Within vdW-DF2, TiPt7 (I4/mmm, no. 139) (+1% biaxial strain in the (001) plane, other dimensions held) is found to have a density of states within about 0.2 eV of the Fermi energy of 0.950 states/eV per atom. Cu3Mo13 (Amm2, no. 38) (+1.5% shear strain between [100] and [001]) was studied in PBEsol, where its density of states within about 0.4 eV of the Fermi energy equals 0.815 states/eV per atom, its energy relative to the unstrained structure equals 1.106 meV/atom and its τ equals 1.599 GPa. Experiment gives unstrained BaSi2 (phase not stated) a band gap of 1.3 eV (indirect, approximate). trigonal BaSi2 (P-3m1) (-3% uniaxial strain along [1-100]) was studied in LAK, where its calculated E_gap equals 0.00 eV. ScCo2Si2 (I4/mmm) was studied in r2SCAN, where its density of states within about 0.4 eV of the Fermi energy equals 0.458 states/eV per atom. Within PBEsol, Hg2Sn2AsSb3 (Amm2, no. 38) is found to have a formation enthalpy of 0.08 eV/atom. Ca4RhAg3 (R-3m, no. 166) was studied in vdW-DF-C09, where its atomic volume equals 22.6 Å³/atom. C12H6N2O2S (P21/c, no. 14) (at 6 GPa) was studied in LDA, where its harmonic mean of the directional hole effective masses equals 1.879 m_e. C12H10I2ZnN2O4 (P-1, no. 2) was studied in evGW0@r2SCAN, where its calculated E_gap equals 4.24 eV. Within PBEsol, CsCl-type FeAl (-1% uniaxial strain along [110]) is found to have a magnetic moment per atom of 0.34 μB per atom. Within r2SCAN, Y2Co5P2 (P4/mmm, no. 123) is found to have a formation enthalpy of -0.48 eV/atom. Ru5CoPd3Pt (Pmm2, no. 25) (on the lattice of Fe5CoPd3Pt) was studied in r2SCAN, where its magnetic moment per atom equals 0.33 μB per atom. Ba2InBi5 (I4mm) (-1.2% uniaxial strain along [110]) was studied in PBEsol, where its density of states within about 0.2 eV of the Fermi energy equals 0.589 states/eV per atom, its energy relative to the unstrained structure equals 0.441 meV/atom and its uniaxial stress (tension positive) equals -0.372 GPa. Within PBEsol, Nb2Co3Cu (R-3m, no. 166) (+2% biaxial strain in the (10-10) plane, other dimensions held) is found to have a density of states within about 0.2 eV of the Fermi energy of 1.452 states/eV per atom, an energy relative to the unstrained structure of 16.85 meV/atom and an average in-plane stress (tensile positive) of 10.22 GPa. Within r2SCAN, Tl2NiCl5 (I4mm, no. 107) is found to have a magnetic moment per atom of 0.12 μB per atom. NiAuIn4 (P4/mmm) was studied in LDA (remark: doubtful: it includes the strain energy of another functional's geometry), where its formation enthalpy equals -0.23 eV/atom. In experiments on ZnS (P63mc), the band gap is 3.91 eV (2H, 2 K, gap at Gamma). Within GW (G₀W₀@LDA), wurtzite ZnS (P63mc) is found to have a calculated E_gap of 3.46 eV. Within HSE06, Ag2CaCl4 (C2/m, no. 12) (on the lattice of Ag2CaBr4) is found to have a calculated E_gap of 3.78 eV. BaLuCuFeO5 (P4mm, no. 99) was studied in r2SCAN+rVV10 (remark: not the ground state), where its density of states within about 0.2 eV of the Fermi energy equals 0.111 states/eV per atom, its spin polarization near EF equals 33.16 % and its largest local spin magnetic moment μ_spin equals 3.992 μ_B. Hf3SnSe7Te (P3m1, no. 156) was studied in r2SCAN+rVV10, where its atomic volume equals 26.3 Å³/atom. MnNiSn4 (P4/mmm) was studied in PET-OMat-S (machine-learned potential) (remark: not the ground state), where its single-crystal elastic constant C44 equals 14.04 GPa, its Poisson's ratio νH in the Hill approximation equals 0.345, its polycrystalline longitudinal sound velocity equals 3.014 km s⁻¹, its polycrystalline transverse sound velocity equals 1.465 km s⁻¹ and its Debye temperature (elastic) equals 176.4 K. Within PET-OMat-S (machine-learned potential), FeAg8 (I4/mmm, no. 139) (remark: without LO-TO splitting) is found to have a highest phonon wavenumber at q = 0 (without LO–TO splitting) of 153 cm-1. Ag2CdSiS2Se2 (C2, no. 5) (+1.6% uniaxial strain along [010]) was studied in B3LYP, where its calculated direct gap Eg,dir equals 2.115 eV. Within PET-MAD-S 1.6 (machine-learned potential), CsTaH6 (R-3, no. 148) (remark: doubtful) is found to have a formation enthalpy of 0.40 eV/atom. Cu2GaAlSe4 (Aem2, no. 39) (on the lattice of Cu2InAlSe4) was studied in HSE06, where its calculated direct gap Eg,dir equals 0.677 eV. Within OFR2, In3AlSb4 (P2/m) is found to have a density of states within about 0.2 eV of the Fermi energy of 0.611 states/eV per atom. Within mBEEF, Mn3Cu (Pmmn) (-2.25% uniaxial strain along [001]) (remark: doubtful) is found to have a magnetic moment per atom of 0.78 μB per atom. Within PBEsol+DMFT, LaVMnP2 (I-4m2, no. 119) (on the lattice of SrVMnP2) is found to have a maximum long-time d-shell magnetic moment in the paramagnetic phase of 1.729 μ_B, a max. instantaneous d moment of 2.524 μ_B and a quasi-particle mass in units of the bare band mass of 2.683. Within r2SCAN, MgInSnPb (P4mm, no. 99) is found to have a formation enthalpy of -0.01 eV/atom. Within HSE06, ordered Cd0.8Hg0.2S (R-3m, no. 166) (on the lattice of Pb4HgS5) is found to have a calculated direct gap Eg,dir of 0.616 eV. Within HSE06@PBE, trigonal K2GeF6 (+1.2% biaxial strain in the (0001) plane) is found to have a calculated E_gap of 8.40 eV. Within CHGNet 0.3.0 (machine-learned potential), TeO2 (Ima2, no. 46) (+1.5% shear strain between [001] and [100]) is found to have an energy relative to the unstrained structure of -0.189 meV/atom and a τ of -0.112 GPa. Within r2SCAN+D3(BJ), Se2S (P21, no. 4) (at 4 GPa) is found to have a cell length a of 3.769 Å, a b-axis length of 7.661 Å, a cell length c of 4.698 Å, a crystal density of 4.653 g/cm3, a mean nearest-neighbor separation of 2.219 Å and a shortest Se nearest-neighbour distance of 2.207 Å.